Computed values

alpha-quartz silica, point defect Au_{i}, total magnetic moment 1 μB for q = 0 and 0 μB for q = -1, metastable configuration at q = 0 | HISS (remark: one charge is never the lowest (negative U); such values missed their lab check) | spectral width of the emission at T = 0 K (e⁻ capture, initial q = 0) 0.58 eV | PL FWHM (0 K, hole capture, initial charge -1) 0.56 eV
baddeleyite-type hafnium oxide, N_{i}–H_{i} pair, total magnetic moment 1 μB for q = -1 and 0 μB for q = -2, metastable configuration at q = -2 | HSE06 (remark: one charge is never the lowest (negative U); the same atoms are lower as another defect; the host also self-traps holes; such values missed their lab check) | PL FWHM (0 K, hole capture, initial charge -2) 0.53 eV
IGZO (space group P2/m), point defect Pt_{Ga}, ordered cation arrangement, net magnetization 1 μB (q = 0), 0 μB (q = -1) | HISS (remark: such values missed their lab check) | PL FWHM (0 K, hole capture, initial charge -1) 0.47 eV
diamond cubic silicon, N_{i}–S_{Si} pair, M_tot = 0 μ_B at q = +1, M_tot = 1 μ_B at q = 0 | HSE06 (remark: depends on the cell's size; such values missed their lab check) | PL FWHM (0 K, hole capture, initial charge 0) 0.07 eV